## TaNbFe6 in P4/mmm
PBEsol results
energy of mixing ΔE_mix (reference states: NbFe3 and TaFe3, both in space group Pm-3m): 0.321 meV per atom

## Zr3CP in Cmcm, (100) slab, film thickness 3.4 Å
PBEsol results
WF: 3.1 eV

## Cu2TeCl6, neutral tellurium monovacancy in a sheet, supercell size: 36 atoms
r²SCAN results
thickness excluding van der Waals radii: 3.285 Å
average outward displacement of the defect's nearest neighbors: 0.069 Å
maximum host-atom displacement: 0.865 Å

## Pb4S3Se in Cmmm, phosphorus dopant on a sulfur site (site 3 of 3), substitution level 1/12
HSE06 results
calculated widest band gap in the vicinity of the Fermi level: 0.597 eV
calculated E_LUMO − E_HOMO: 0.000 eV

## RbPtO6I in P312, (11-20) surface, 10.4 Å film
TM results
remark: doubtful: it includes the strain energy of another functional's geometry
specific surface energy: 1.1 J/m^2

## Co4Ga3Al in P4/mmm, (110) slab, film thickness 6.0 Å
HSE06 results
remark: doubtful: it includes the strain energy of another functional's geometry
specific surface energy: 2.0 J/m^2

## Zn2SnGeN4 in Pc
PET-OMat-S+D3(BJ) (machine-learned potential) results
bulk modulus B0: 154 GPa

## Sn2BN in P2_1/m
MS0 results
density of states within about 0.4 eV of the Fermi energy: 0.297 states/eV per atom

## NbCr2Se6 in C2/m, sheet, 2 layers
HISS results
calculated E_gap: 0.0 eV

## Cu6ZnCdSn4O12 in I4mm
vdW-DF2 results
remark: doubtful: it includes the strain energy of another functional's geometry
formation energy per atom: -0.9 eV/atom

## Mg2Pd8Zn in P4/mmm
PET-OMat-S (machine-learned potential) results
Voigt–Reuss–Hill shear modulus: 26.15 GPa
VRH Young's modulus: 73.27 GPa
elastic constant C11: 136.2 GPa
elastic constant C12: 120.7 GPa
elastic constant C13: 116.2 GPa
elastic constant C33: 132.3 GPa

## V4Ni2P3, (010) thin film, ~10 Å thick ({10-10} of the parent hexagonal lattice), outermost V replaced by Ta
r²SCAN results
density of states within about 0.2 eV of the Fermi energy: 0.695 states/eV per atom

## ZrCrAlC in P-6m2, (11-20) slab, film thickness 4.6 Å
BLYP results
WF: 2.6 eV

## Zr4Nb2Fe3Zn3 in C2/m
r²SCAN results
formation energy per atom: -0.1 eV/atom

## Sc5ZrSb6 in C2/m, neutral scandium monovacancy (site 3 of 3), supercell size: 48 atoms
r2SCAN+D3(BJ)-ATM results
density of states within about 0.4 eV of the Fermi energy: 0.223 states/eV per atom

## BaAg2VSe3S in P1
HSE06 results
largest local magnetic moment (spin contribution): 1.142 μ_B

## CuSnS3 in P21/m
rMS-RPBEl results
remark: doubtful: it includes the strain energy of another functional's geometry
formation energy per atom: -0.1 eV/atom

## La3NiIn5 in P31m, thallium dopant on an indium site (9-fold site), substitution level 1/15
HSE06 results
density of states within about 0.4 eV of the Fermi energy: 0.381 states/eV per atom

## CdZn3S2Te2 in Pm, neutral sulfur monovacancy (next to 2 Cd and 2 Zn), supercell size: 32 atoms, reference: pure elements
HSE06 results
remark: doubtful: it includes the strain energy of another functional's geometry
E_form: 3.0 eV

## Sc3RuGa2Al3 in P31m, neutral native ruthenium interstitial, supercell size: 27 atoms, reference: pure elements
r²SCAN results
E_form: 2.0 eV

## LaO2 in Amm2, (010) surface, 3.7 Å film
HISS results
conduction band minimum below the vacuum level: 0.9 eV

## LaPtGe2 in P21/m, neutral Ge vacancy (4-fold site), 32-atom cell
r²SCAN results
average outward displacement of the defect's nearest neighbors: 0.097 Å
maximum host-atom displacement: 0.114 Å

## Co in P6/mmm
r²SCAN results
net magnetic moment μ: 1.7 μB/atom
measured: Co (phase not stated): saturation moment per atom 1.72 μB (saturation moment)

## V5MoFe2 in I4/mmm
mBEEF results
density of states within about 0.4 eV of the Fermi energy: 0.619 states/eV per atom

## Co2NiAl in I-4m2
PBEsol+SOC results
net magnetic moment μ: 0.6 μB/atom

## Mo4SSe5Te2 in P1, neutral selenium monovacancy (site 5 of 5), supercell size: 24 atoms, reference: pure elements
HSE06 results
remark: doubtful: it includes the strain energy of another functional's geometry
E_form: 3.2 eV

## La3Ag3In in P-1, neutral boron interstitial, supercell size: 28 atoms, reference: pure elements
PBEsol results
E_form: 0.7 eV

## TlCdF2Br in P4mm, atomically thin sheet, 3-layer-thick film
r2SCAN+rVV10 results
remark: doubtful
WF: 2.4 eV

## TiNbO4 in Cm, neutral oxygen monovacancy (site 7 of 9), supercell size: 36 atoms, reference: pure elements
r²SCAN results
E_form: 6.1 eV

## Zr6GaBi2 in P-62m, neutral zirconium monovacancy (12-fold site), supercell size: 27 atoms
N12 results
density of states within about 0.4 eV of the Fermi energy: 0.769 states/eV per atom

## MgPtIn, (100) thin film, film thickness ~14 Å
PBEsol results
WF: 4.0 eV

## Ti3Ir2Si3 in Cmcm, neutral titanium antisite on the silicon site (next to 2 Ir and 7 Ti), supercell size: 48 atoms, reference: pure elements
BEEF-vdW results
remark: doubtful: it includes the strain energy of another functional's geometry
E_form: 2.0 eV